Simulation summary

Mg2ZnHg4Te7 [R3m] / AM05 / computed minimum direct band gap 0.185 eV
CeRhIn [P-62m], +0.75% biaxial strain parallel to (0001) / DFT-r2SCAN / computed energy band gap 0.00 eV
CaMn2P2 [I4/mmm], +1% (001) biaxial strain, out-of-plane dimension fixed / DFT-r2SCAN / total magnetic moment per atom 0.56 Bohr magnetons per atom
Sc3PtGa5 [P-62m] / MACE-MPA-0 (machine-learned potential) / V/N 17.9 Å³/atom
Sc4Sb3Se [Cmmm] / AM05 / electronic density of states near the Fermi level (within about 0.2 eV) 0.329 states/eV per atom
Fe3Ir4Si [I4/mmm] / DFT-PBEsol / V/N 12.9 Å³/atom
In2Al3As4Sb [Imm2] / DFT-PBEsol / V/N 26.1 Å³/atom
Co2Ru2NiAg [Amm2] / SevenNet-0 (machine-learned potential) / V/N 13.4 Å³/atom
Al2Ga2SSe5 [P-3m1] / rev-vdW-DF2 / electronic density of states near the Fermi level (within about 0.2 eV) 0.176 states/eV per atom
TiNiAl [P6_3/mmc], with the lattice vectors of TiPdAl / DFT-PBEsol / elastic constant C33 150.4 GPa / elastic constant C44 20.52 GPa / maximum local spin moment 0.000 μ_B / Poisson's ratio νH in the Hill approximation 0.328 / isotropic aggregate VP 5.353 km/s / aggregate shear-wave velocity VS 2.711 km/s
UBC [Cmcm], +2.4% biaxial strain in the (001) plane / PET-OMat-S (machine-learned potential) / V/N 12.2 Å³/atom
Sc5Sb4S [Immm], uniaxial [010] strain of -2.4% / PET-MAD-S 1.6 (machine-learned potential) / V/N 23.6 Å³/atom
Sc2Zn2O5 [P-3m1] / RPA@r2SCAN (remark: doubtful: it includes the strain energy of another functional's geometry) / formation energy per atom -2.73 eV per atom
Na3Mn2BiO6 [C2/m] / DFT-r2SCAN / V/N 12.2 Å³/atom
Pd3Ag2Bi [Cmmm], with the lattice vectors of Pd3Ag2Sn / optB88-vdW / electronic density of states near the Fermi level (within about 0.2 eV) 0.467 states/eV per atom
Ta2Co2GeSi [Pmc2_1] / DFT-r2SCAN / D_calc 11.98 g/cc / average nearest-neighbor distance 2.398 Å / a-axis length 3.670 Å / b 7.038 Å / lattice parameter c 6.228 Å / mean distance between the cobalt site and the 4 closest atoms 2.328 Å
wurtzite MgS / RPA@r2SCAN / formation energy per atom -1.79 eV per atom; vs measured: MgS (niningerite, Fm-3m): formation enthalpy = -348 kJ/mol (298.15 K)
Mg8SnSi3O16 [Pm] / DFT-r2SCAN / electron effective mass m* 0.58 m_0
Li2HCl [R-3m], +2% biaxial strain parallel to (0001) / PET-OMat-S (machine-learned potential) (remark: without LO-TO splitting) / highest optical phonon frequency at Γ 768 cm-1
BaPrAlO4 [Cmcm] / N12 / V/N 13.2 Å³/atom
LuBiO2 [R-3m] / DFT-PBEsol / electronic density of states near the Fermi level (within about 0.2 eV) 0.129 states/eV per atom
SnSi4C [Imm2], -2.4% biaxial strain in the (001) plane / DFT (LDA) / V/N 17.2 Å³/atom
PuGe2 [P6/mmm] / DFT-r2SCAN (remark: not the ground state; doubtful: the cell isn't fully relaxed) / lowest ω_opt(Γ) (< 0 if imaginary) 40.64 cm-1
SnAu2SbBi2 [Cm], at 1 GPa / optPBE-vdW / electronic density of states near the Fermi level (within about 0.2 eV) 0.321 states/eV per atom
HfZrVTe6 [Cm], spins alternating (001) planes / rVV10 (remark: doubtful) / energy relative to the ferromagnetically initialized configuration 0.70 meV per V atom
Cs2Ba2AsSb [P4mm] / DFT-HSE06 (remark: doubtful: it includes the strain energy of another functional's geometry) / formation energy per atom -0.87 eV per atom
Zr4Pd4In2BiSb [I-4], +0.5% biaxial strain in the (001) plane / DFT-r2SCAN / E_strained − E_unstrained 0.624 meV atom⁻¹ / avg. in-plane stress (+ = tension) 0.926 GPa
Si5Ge3Sn2 [Cm], uniaxial [001] strain of +1.5% / DFT-r2SCAN / computed minimum direct band gap 0.543 eV
C2H4Sb4 [P2_1/c], -1% biaxial strain parallel to (010) / HSE06+D3(BJ) / electronic density of states near the Fermi level (within about 0.4 eV) 0.119 states/eV per atom
Ta3TiC2Ge2 [P3m1] / DFT-r2SCAN / electronic density of states near the Fermi level (within about 0.2 eV) 0.424 states/eV per atom / Hill shear modulus 94.45 GPa / VRH Young's modulus 245.6 GPa / elastic constant C11 279.3 GPa / elastic constant C12 158.6 GPa / elastic constant C13 164.8 GPa
Mn3Co5Pd2 [P3m1] / PET-OMat-S (machine-learned potential) / elastic constant C44 75.84 GPa / Poisson's ratio νH in the Hill approximation 0.272 / isotropic aggregate VP 5.469 km/s / aggregate shear-wave velocity VS 3.061 km/s / θD^el 446.6 K
C16H11ClO [P1] / r2SCAN+D3(BJ) (remark: doubtful) / electron effective mass m* 5.80 m_0